| crystal | symmetry | theory | bulk modulus K [GPa] |
|---|---|---|---|
| NH4B6PO10(OH)4·H2O | P-1 | r2SCAN+rVV10 | 27 |